* non-crystalline Ga-Zn oxide of metal composition Ga:Zn = 1:2, Ga atom (bonded to 4 O at 1.82 to 1.86 Å) (the higher in coupling of 2 such), defect-free, melt-quenched sample 3: r2SCAN with semicore states (remark: such values missed their lab check; a learned potential made the glass) NQCC C_Q for Ga-71 12.0 MHz
* amorphous Ga2O3, Ga atom (bonded to 5 O; to 4 O without the defect; 3.64 Å from the defect) at an O vacancy holding one H (charge -1; as H on metal; the missing O was bonded to 3 Ga; nearest metals Ga at 1.4 Å, Ga at 1.5 Å, Ga at 2.6 Å, Ga at 2.8 Å and Ga at 3.4 Å): HSE06 on r2SCAN geometries (remark: such values missed their lab check; a learned potential made the glass; the structure isn't a minimum in HSE06; metals trap two of the electrons) NQCC C_Q for Ga-71 16.8 MHz